First-principles data

At the SevenNet-0 (machine-learned potential) level, monoclinic Cd₄MgS₃TeSe (Cm) shows a bulk modulus K of 45 GPa.
According to HSE06@PBE, the neutral I vacancy in matlockite-type BaFI (P4/nmm) (24-atom simulation cell) (remark: doubtful) has a net spin magnetic moment per cell of 1 μ_B.
At the PBEsol level, trigonal Mg₂PbF₆ (P3̄1m) shows a conduction-band effective mass of 0.68 m0.
At the r2SCAN+SOC level, RuB (P-6m2) shows a mean density of states in a window of roughly ±0.2 eV centred on EF of 0.263 states/eV per atom and a mean Fermi velocity ⟨vF⟩ of 6.961 10⁵ m/s.
At the LDA level, WRh2 (I41/amd) (remark: doubtful: it includes the strain energy of another functional's geometry) shows a formation energy of -0.19 eV atom⁻¹.
According to rVV10, a substitutional P impurity at the S site (site 4 of 4) in trigonal W₃MoS₄Se₂Te₂ (P3m1) (sublattice concentration 1/16) (remark: doubtful) has a net spin magnetic moment per cell of 0.226 μ_B and a largest on-site spin moment of 0.028 μ_B.
According to GAM, hexagonal CaNiCu₄ (P6̄m2) has a formation energy of 0.07 eV atom⁻¹.
At the HSE06 level, a substitutional Ca impurity at the Ba site (14-fold site) in hexagonal Ba₅Ag₃ (P6₃/mcm) (sublattice concentration 1/20) shows a mean density of states in a window of roughly ±0.4 eV centred on EF of 0.784 states/eV per atom.